Computed values

Within SevenNet-0 (machine-learned potential), Al3Ni2Pt in Cmmm is found to have a volume per atom of 13.0 Å^3/atom.